Simulation summary

Within RPBE, one adsorbed Cr atom on an Al(100) substrate (remark: the same calculation in r2SCAN+rVV10 missed its lab check on metal adatoms) is found to have an adsorption energy relative to the free atom (negative = bound) of -2.325 eV.
Within PBEsol, a single Cr adatom on graphene (remark: the same calculation in r2SCAN+rVV10 missed its lab check on metal adatoms) is found to have an adsorption energy relative to the free atom (negative = bound) of -0.519 eV.
a single adatom of W on Mo(110) with one quarter of its top-layer sites taken by Pd was studied in r²SCAN+rVV10 (remark: this method missed its lab check on metal adatoms; the added element's arrangement is assumed), where its adsorption energy relative to the free atom (negative = bound) equals -6.409 eV.
a single adatom of Co on Cu(100) with one quarter of its top-layer sites taken by Pb was studied in PBEsol (remark: the same calculation in r2SCAN+rVV10 missed its lab check on metal adatoms; the adatom is metastable, as it's lower once it enters or rearranges the surface; the added element's arrangement is assumed), where its adsorption energy relative to the free atom (negative = bound) equals -3.406 eV.
Within RPBE, isolated Ru_ad on Ir(111) with a 1/4 ML O adlayer (remark: the same calculation in r2SCAN+rVV10 missed its lab check on metal adatoms; the adatom is metastable, as it's lower once it enters or rearranges the surface; the added element's arrangement is assumed) is found to have an adsorption energy relative to the free atom (negative = bound) of -5.280 eV.
Within r²SCAN+rVV10, one F adatom on adsorbate-free wurtzite ZnO(10-10) (remark: not checked against measurements; may depend on the cell and k-mesh) is found to have an adsorption energy relative to the free atom (negative = bound) of -2.857 eV.
Within PBEsol, a single Hf atom adsorbed on the pristine β-Si₃N₄(0001) surface (remark: the same calculation in r2SCAN+rVV10 missed its lab check on metal adatoms; the adatom is metastable, as it's lower once it enters or rearranges the surface; the surface is metastable, as it has a lower form) is found to have an adsorption energy relative to the free atom (negative = bound) of -8.746 eV.
Within RPBE, a single Ta adatom on Co(0001) under 1.5% of biaxial tension (remark: the same calculation in r2SCAN+rVV10 missed its lab check on metal adatoms) is found to have an adsorption energy relative to the free atom (negative = bound) of -6.037 eV.
Within PBEsol, a single Co adatom on Ta(110) under 3% of biaxial compression (remark: the same calculation in r2SCAN+rVV10 missed its lab check on metal adatoms; functionals disagree on its spin) is found to have an adsorption energy relative to the free atom (negative = bound) of -5.562 eV.
Within rev-vdW-DF2, a single V adatom on bare TaC(100) (remark: the same calculation in r2SCAN+rVV10 missed its lab check on metal adatoms) is found to have an adsorption energy relative to the free atom (negative = bound) of -3.426 eV.
a single Ni adatom on monolayer WS₂ under 1.5% of biaxial tension was studied in HSE06+D3(BJ)//r²SCAN+rVV10 (remark: the same calculation in r2SCAN+rVV10 missed its lab check on metal adatoms; D3's coefficients switch near this geometry), where its adsorption energy relative to the free atom (negative = bound) equals -2.250 eV.
Within RPBE, a single Cr adatom on Ru(10-10) (remark: the same calculation in r2SCAN+rVV10 missed its lab check on metal adatoms; the program warned about an electronic state; the slab's magnetism may be an artefact) is found to have an adsorption energy relative to the free atom (negative = bound) of -3.194 eV.
a single Ag adatom on monolayer MoSe2 was studied in r²SCAN+rVV10 (remark: this method missed its lab check on metal adatoms), where its adsorption energy relative to the free atom (negative = bound) equals -0.843 eV.
a single Au adatom on Rh(100) was studied in PBEsol (remark: the same calculation in r2SCAN+rVV10 missed its lab check on metal adatoms), where its adsorption energy relative to the free atom (negative = bound) equals -3.852 eV.
Within RPBE, one adsorbed Al atom on an Nb(110) substrate (remark: the same calculation in r2SCAN+rVV10 missed its lab check on metal adatoms) is found to have an adsorption energy relative to the free atom (negative = bound) of -3.073 eV.
Within RPBE, a single Ag atom adsorbed on Au(111) at a biaxial strain of −3% (remark: the same calculation in r2SCAN+rVV10 missed its lab check on metal adatoms) is found to have an adsorption energy relative to the free atom (negative = bound) of -1.638 eV.